Calculated properties

| formula | symmetry | system | theory | remark | substitution energy [eV] |
|---|---|---|---|---|---|
| Bi1 Sb5 Sc8 | I-4 | arsenic-on-antimony substitution (site 1 of 2), 1 in 10 | TM | doubtful: it includes the strain energy of another functional's geometry | -0.5 |
| ordered Ga0.75Al0.25As | P3m1 | carbon-on-arsenic substitution (site 1 of 4), 1 in 16 | PBEsol | - | 2.8 |
| magnesium telluride | R3m | bismuth-on-tellurium substitution (site 1 of 3), 1 in 21 | vdW-DF-C09 | doubtful: it includes the strain energy of another functional's geometry | 2.8 |
| Ba2 Bi1 Nb1 O6 | C2/c | magnesium-on-bismuth substitution, 1 in 4 | r²SCAN+rVV10 | doubtful: it includes the strain energy of another functional's geometry | -3.0 |
| ScZr2Rh4Zn | R-3m | Hg substituting for Zn, 1 in 4 | PBEsol | - | 0.5 |
| ordered ZnSe0.5Te0.5 | Cm | sulfur-on-tellurium substitution (site 2 of 3), 1 in 9 | HSE06 | doubtful: it includes the strain energy of another functional's geometry | -0.5 |
| Mn1 N2 Ni1 | I-42d | iron-on-nickel substitution, 1 in 8 | TM | doubtful: it includes the strain energy of another functional's geometry | -0.7 |
| Hf1 Pt2 S3 Se3 | - | arsenic-on-sulfur substitution (site 2 of 3) in a sheet, 1 in 9 | r²SCAN+rVV10 | - | 0.7 |